Simulation summary

Task: estimate the vdW-DF2 result for InCl3 on the bare iridium (111) surface (molecular adsorbate, areal density 0.98 nm⁻²) (remark: at best metastable, as a reacted form is lower in r2SCAN+rVV10).
Answer: shortest In-Ir bond length between adsorbate and surface 2.67 Å